First-principles data

an extra Ir atom in amorphous TaC (relaxed from the largest voids, mean over sites) was studied in DFT (r2SCAN) (remark: this method missed its lab check; a learned potential made the glass; the glass settled further at some sites; other atoms move most in some hops; single hops understate the barrier to diffusion), where its minimum migration energy for one hop equals 2.01 eV and its solution energy at the transition state of the lowest-barrier hop (bulk Ir reference) equals 1.27 eV. Within RPBE on r2SCAN geometries, an additional hafnium atom in the amorphous TiN matrix (relaxed from the largest voids, site-averaged) (remark: the same calculation in r2SCAN missed its lab check; a learned potential made the glass; the glass settled further at some sites; single hops understate the barrier to diffusion) is found to have a minimum migration energy for one hop of 1.69 eV and a solution energy at the transition state of the lowest-barrier hop (bulk Hf reference) of 1.14 eV.